Computed values

Task: estimate the r2SCAN result for Na$_2$GaBSe$_4$ in I$\bar{4}$, #82.
Answer: hole mass (in the ab plane) 0.81 m_e and hole mass (along c) 0.33 m_e

Q: What does r2SCAN give for BaBe$_2$(AsO$_4$)$_2$ in P$\bar{3}$m1, #164?
A: The hole mass (in the ab plane) is 1.2 m_e.

Task: estimate the r2SCAN+rVV10 result for Sr2MgAs2 in Ibam.
Answer: hole mass (along c) 0.38 m_e, hole mass (along b) 0.44 m_e and hole mass (along a) 3.4 m_e

Q: What does r2SCAN+U+rVV10 give for Rb$_3$CrCl$_6$ in R$\bar{3}$c, #167?
A: The hole mass (in the ab plane) is 11 m_e and the hole mass (along c) is 8.9 m_e.

Task: estimate the r2SCAN result for KAtO3 in R3m.
Answer: hole mass (in the ab plane) 0.38 m_e and hole mass (along c) 0.26 m_e

Q: What does r2SCAN give for AgBiGe$_2$O$_6$ in C2/c, #15?
A: The hole mass (at 28° from [101]) is 2.5 m_e, the hole mass (along b) is 4.2 m_e and the hole mass (at 7° from [10−1]) is 5.3 m_e.

Task: estimate the r2SCAN+rVV10 result for BaCl4 in P-1.
Answer: hole mass (at 7° from b) 1.4 m_e, hole mass (at 22° from [10−1]) 2.6 m_e and hole mass (at 28° from [111]) 12 m_e

Q: What does r2SCAN+U+rVV10 give for Rb$_3$VCl$_6$ in C2/c, #15?
A: The hole mass (along c) is 11 m_e.

Task: estimate the r2SCAN+rVV10 result for TaOBrCl2 in C2/m.
Answer: hole mass (along b) 3.0 m_e, hole mass (at 2° from a) 16 m_e and hole mass (at 2° from the normal to the ab plane) 24 m_e

Q: What does r2SCAN+rVV10 give for K$_2$PuSnS$_4$ in P2/m, #10?
A: The hole mass (along a) is 0.96 m_e and the hole mass (along b) is 2.6 m_e.

Task: estimate the r2SCAN+rVV10 result for Zn2PuBr8 in C2/m.
Answer: hole mass (along b) 0.85 m_e, hole mass (at 14° from the normal to the bc plane) 3.3 m_e and hole mass (at 14° from c) 19 m_e

Q: What does r2SCAN+U+rVV10 give for NaVBr$_4$ in P$\bar{1}$, #2?
A: The hole mass (at 6° from the normal to the bc plane) is 1.4 m_e, the hole mass (at 6° from c) is 5.9 m_e and the hole mass (at 2° from b) is 9.0 m_e.